## α-quartz SiO2 [P3221], Pd on Si's site, in its lowest form at each charge
DD-r²SCAN results
remark: the supercell may bias an open shell's anisotropy; not checked against measurements
sensitivity of the defect formation energy to biaxial tensile strain in the (001) plane, charge state -1, electron chemical potential at the VBM: -80 meV/%
minimum ∂E_form/∂ε over orientations, uniaxial tension along [100] with lateral relaxation, charge state -1, Fermi level at E_v: -45 meV/%
formation energy change per unit tensile strain under [100] uniaxial stress, highest value over orientations, q = -1, E_F at the valence band maximum: -12 meV/%

## gas-phase dissociation GeCl3(StBu)⁺ → GeCl3⁺ + StBu
ωB97M-V//ωB97X-D3(BJ) results
remark: not checked against measurements
D(0 K): 2.45 eV

## isolated slab of 10 cation layers cut parallel to the (010) plane of β-Ga2O3 (space group C2/m), indexed on a 12.2 × 3.0 × 5.8 Å cell, with 7 H2O taken up on each face per 69 Å² cell
r²SCAN+rVV10 results
remark: not checked against measurements
surface relaxation of the metal-layer spacing d_1,2 compared with the bulk crystal (first layer outermost, mean of both surfaces): 2.0 %
surface relaxation of the metal-layer spacing d_2,3 compared with the bulk crystal (first layer outermost, mean of both surfaces): -0.9 %
surface relaxation of the metal-layer spacing d_3,4 compared with the bulk crystal (first layer outermost, mean of both surfaces): 0.5 %
surface relaxation of the metal-layer spacing d_4,5 compared with the bulk crystal (first layer outermost, mean of both surfaces): -0.7 %
surface relaxation of the metal-layer spacing d_5,6 compared with the bulk crystal (first layer outermost, mean of both surfaces): 0.3 %

## β-Si3N4(0001) with 6.0 OH and 6.0 NH per nm², inhibitor layer of bis(dimethylamino)dimethylsilane (bound by SiMe2(NMe2)2 + H* → SiC4H12N* + C2H7N), 1.50 nm² cell
ωB97M-V//r²SCAN+rVV10 results
remark: r2SCAN+rVV10 missed its lab check on layers' densities and losses; the slab has a lower form
θ_sat, until sites run out or further molecules gain over 0.6 eV less than the first: 2.0 molecules per nm²

## interstitial C impurity in the Σ23 (5 -14 3)/(-5 -13 6) asymmetric boundary of bcc Mo, misorientation angle 40.5°, site ranked 34 of 82 from the most stable by a learned potential, 0.66 solute atoms per nm²
RPBE results
remark: not checked against measurements
E_seg relative to the most stable site in bulk Mo (negative if bound): -1.38 eV

## gas-phase reaction (CH3)3CNH2 → CH3C(CH3)NH2 + CH3
r²SCAN-D4//PBE0-D3(BJ) results
enthalpy of reaction at 298 K: 301.3 kJ mol⁻¹

## slab model of the monoclinic HfO2 (-111) surface (P21/c, free-standing, 5 cation layers), with 1 × (O added as a peroxide) on each face per 44 Å² cell
r²SCAN+rVV10 results
remark: not checked against measurements
mean QTAIM charge of the cations in cation plane 1 from the surface (top and bottom averaged): 2.63 e
mean QTAIM charge of the cations in cation plane 2 from the surface (top and bottom averaged): 2.66 e
mean QTAIM charge of the cations in cation plane 3 from the surface (top and bottom averaged): 2.65 e

## H2O2/freestanding 1L-MoS2 with V_S in the top S plane at a concentration of 1 per 16 sites of that plane, coverage 0.72 per nm², reacted: split into O (on Mo) and OH2 (unbound), 1 O-O and 1 O-H bonds opened and 1 O-H bond formed
ωB97M-V//r²SCAN+rVV10 results
remark: not checked against measurements; other products may be lower
reactive adsorption energy relative to the gas-phase molecule (negative = exothermic): -5.82 eV